Computed values

We ran B2GP-PLYP-D3(BJ)//ωB97X-D3(BJ) on the gas-phase ion-pair formation e⁻ + SbCl2(OtBu) → SbCl2⁻ + OtBu⁺ (rearranged) + e⁻ (remark: not checked against measurements; a ground state's spin is unsure) and found that its 0 K thermochemical threshold energy is 7.20 eV.
We ran CCSD(T)//ωB97X-D3(BJ) on the gas-phase ion-pair formation e⁻ + Si(OH)(OMe)3 → Si(OH)(OMe)2⁺ + OCH3⁻ + e⁻ (remark: not checked against measurements) and found that its 0 K thermochemical threshold energy is 10.11 eV.
We ran CCSD(T)//ωB97X-D3(BJ) on the gas-phase dissociative electron attachment e⁻ + SiBr(NMe2)2 → SiBr(NMe2)⁻ + NMe2 (remark: not checked against measurements) and found that its 0 K thermochemical threshold energy is 1.56 eV.
When the gas-phase dissociative electron attachment e⁻ + MnCp(CO)2(NCMe) → Mn(CO)2(NCMe) + Cp⁻ (NCMe: acetonitrile) is calculated with r2SCAN-D4//ωB97X-D3(BJ) (remark: not checked against measurements; the double hybrid and the other functionals disagree), the 0 K thermochemical threshold energy is 2.39 eV.
We ran B2GP-PLYP-D3(BJ)//ωB97X-D3(BJ) on gas-phase e⁻ + WOCl₄(C5H5N) → WCl₄(C5H5N) + O⁺ + 2 e⁻ (py: pyridine) (remark: not checked against measurements) and found that its 0 K thermochemical threshold energy is 19.80 eV.
We ran PBE0-D3(BJ)//ωB97X-D3(BJ) on the gas-phase dissociative ionization e⁻ + Sb(SMe)3 → Sb(SMe)2⁺ + SMe + 2 e⁻ (remark: not checked against measurements) and found that its 0 K thermochemical threshold energy is 9.22 eV.
When the gas-phase dissociative ionization e⁻ + AsH(NEt2)2 → As(NEt2)2⁺ + H + 2 e⁻ is calculated with B2GP-PLYP-D3(BJ)//ωB97X-D3(BJ) (remark: not checked against measurements), the 0 K thermochemical threshold energy is 8.26 eV.
We ran B2GP-PLYP-D3(BJ)//ωB97X-D3(BJ) on the gas-phase ion-pair formation e⁻ + NMe2Pr → nPr⁻ + NMe2⁺ (rearranged) + e⁻ (parent molecule: N,N-dimethylpropylamine) (remark: not checked against measurements) and found that its 0 K thermochemical threshold energy is 9.07 eV.
When the gas-phase ion-pair formation e⁻ + SbH(tBu)2 → Sb(tBu)2⁺ + H⁻ + e⁻ is calculated with ωB97M-V//ωB97X-D3(BJ) (remark: not checked against measurements), the 0 K thermochemical threshold energy is 9.04 eV.
We ran B2GP-PLYP-D3(BJ)//ωB97X-D3(BJ) on the gas-phase ion-pair formation e⁻ + MnCp(CO)2(OH2) → MnCp(CO)2⁻ + H2O⁺ + e⁻ (remark: not checked against measurements; the double hybrid and the other functionals disagree; spin-contaminated) and found that its 0 K thermochemical threshold energy is 12.75 eV.
We ran r2SCAN-D4//ωB97X-D3(BJ) on the gas-phase dissociative ionization e⁻ + AsMe2(OtBu) → AsMe2 + OtBu⁺ (rearranged) + 2 e⁻ (remark: not checked against measurements) and found that its 0 K thermochemical threshold energy is 8.84 eV.
When the gas-phase dissociative ionization e⁻ + Zr(NHMe)(NMe2)3 → Zr(NHMe)(NMe2)2⁺ + NMe2 + 2 e⁻ is calculated with PBE0-D3(BJ)//ωB97X-D3(BJ) (remark: not checked against measurements), the 0 K thermochemical threshold energy is 8.82 eV.
When the gas-phase dissociative electron attachment e⁻ + MnCp(CO)(NCMe) → Mn(CO)(NCMe)⁻ + Cp (NCMe: acetonitrile) is calculated with PBE0-D3(BJ)//ωB97X-D3(BJ) (remark: not checked against measurements; a ground state's spin is unsure), the 0 K thermochemical threshold energy is 1.98 eV.
We ran CCSD(T)//ωB97X-D3(BJ) on the gas-phase ion-pair formation e⁻ + SbMe2(tBu) → SbMe2⁻ + tBu⁺ + e⁻ (remark: not checked against measurements) and found that its 0 K thermochemical threshold energy is 8.12 eV.
We ran ωB97M-V//ωB97X-D3(BJ) on the gas-phase dissociative ionization e⁻ + MgCp(SMe) → MgCp + SMe⁺ (rearranged) + 2 e⁻ (remark: not checked against measurements) and found that its 0 K thermochemical threshold energy is 11.20 eV.
When the gas-phase dissociative ionization e⁻ + GaH2(hmds) → GaH(hmds)⁺ + H + 2 e⁻ (hmds: bis(trimethylsilyl)amido) is calculated with r2SCAN-D4//ωB97X-D3(BJ) (remark: not checked against measurements), the 0 K thermochemical threshold energy is 9.14 eV.
We ran CCSD(T)//ωB97X-D3(BJ) on the gas-phase dissociative electron attachment e⁻ + TeMe(NHtBu) → Te(NHtBu)⁻ + CH3 (remark: not checked against measurements) and found that its 0 K thermochemical threshold energy is 0.51 eV.
We ran ωB97M-V//ωB97X-D3(BJ) on the gas-phase dissociative ionization e⁻ + Ti(SiMe3)(OMe)3 → Ti(OMe)3⁺ + SiMe3 + 2 e⁻ (remark: not checked against measurements) and found that its 0 K thermochemical threshold energy is 8.75 eV.
When the TaCl₅⁺ + H₂O + 2e⁻ channel in electron ionization of gas-phase TaCl₅(OH₂) is calculated with CCSD(T)//ωB97X-D3(BJ) (remark: not checked against measurements), the 0 K thermochemical threshold energy is 11.06 eV.
We ran B2GP-PLYP-D3(BJ)//ωB97X-D3(BJ) on dissociative electron ionisation of isolated Co(OAc)₃ (products: Co(OAc)₂, rearranged OAc⁺, 2 e⁻) (remark: not checked against measurements) and found that its 0 K thermochemical threshold energy is 9.46 eV.
When the gas-phase dissociative electron attachment e⁻ + Hf(NMe2)3(OSiH3) → Hf(NMe2)2(OSiH3)⁻ + NMe2 is calculated with r2SCAN-D4//ωB97X-D3(BJ) (remark: not checked against measurements), the 0 K thermochemical threshold energy is 3.57 eV.
We ran ωB97M-V//ωB97X-D3(BJ) on dissociative ionization of isolated Mn(OH)(Me-amd) by electron impact, forming the Mn(OH)⁺ ion, a neutral Me-amd fragment and 2 electrons (Me-amd: N,N'-dimethylacetamidinato) (remark: not checked against measurements) and found that its 0 K thermochemical threshold energy is 11.25 eV.
When the gas-phase dissociative ionization e⁻ + GaMe2(iPr-amd) → GaMe2 + iPr-amd⁺ (rearranged) + 2 e⁻ (iPr-amd: N,N'-diisopropylacetamidinato) is calculated with r2SCAN-D4//ωB97X-D3(BJ) (remark: not checked against measurements), the 0 K thermochemical threshold energy is 9.77 eV.
When the gas-phase dissociative ionization e⁻ + IrCp(CO)(NCMe) → IrCp(NCMe) + CO⁺ + 2 e⁻ (NCMe: acetonitrile) is calculated with B2GP-PLYP-D3(BJ)//ωB97X-D3(BJ) (remark: not checked against measurements), the 0 K thermochemical threshold energy is 15.88 eV.